First-principles data

| formula | space group | system | functional | remark | spin-up minus spin-down electron count in the atom's Voronoi cell [electrons] |
|---|---|---|---|---|---|
| beta-silicon nitride | P63/m | (C_N–H_i) defect complex, charge -1, spin 1/2, on the N site with 3 Si at a mean 1.74 Å, about Cs symmetry, nucleus: Si with 4 N at 1.71 to 1.73 Å, 3.11 Å from the atom with the most spin, mean of 2 alike | DD-PBE0 on HSE06 geometries | this charge is never the stable one | 0.023 |
| C | Fd-3m | Cu on C's site, charge 0, spin 3/2, about Td symmetry, nucleus: C with 4 C at 1.50 to 1.55 Å, 2.56 Å from the atom with the most spin, mean of 12 alike | r2SCAN on HSE06 geometries | - | 0.009 |